MACE-MPA-0 (machine-learned potential) run on CsCl-type LaIn (Pm-3m) finished: bulk elastic modulus = 47 GPa
GGA-PBEsol run on Ta2MnPd9 (I4/mmm), I4/mmm order with 67% unlike pairs (remark: not the ground state) finished: bulk elastic modulus = 218 GPa